| Formula | Symmetry | Theory | Shear modulus μ [GPa] | Modulus of elasticity [GPa] |
|---|---|---|---|---|
| Sc3HgN | Pm-3m | r2SCAN+rVV10 | 97 | 231 |
| Cd3Se2S | #36 | r2SCAN+rVV10 | 15 | 40 |
| intermetallic Mn3Fe9Rh | #1 | r2SCAN | 64 | 166 |
| YPd2Ge | Pnma | r2SCAN | 46 | 123 |
| potassium palladium selenide (K2Pd3Se4) | #70 | r2SCAN | 9 | 24 |
| TmCo2Si2 | I4/mmm | r2SCAN | 111 | 272 |
| ordered Mg0.2Cd0.8Te | #82 | r2SCAN+rVV10 | 13 | 36 |
| scandium titanium oxide (Sc2Ti2O7) | #12 | r2SCAN | 52 | 139 |